Simulation summary

compound  system  method  remark  quadrupole coupling C_Q of ¹⁷O [MHz]
amorphous InGaZnO4 (cooled at 3 K/ps)  O atom (bonded to 2 Ga and 2 Zn at 1.91 to 2.14 Å), defect-free, quenched sample 7  r²SCAN with semicore states  such values missed their lab check; a learned potential made the glass  3.31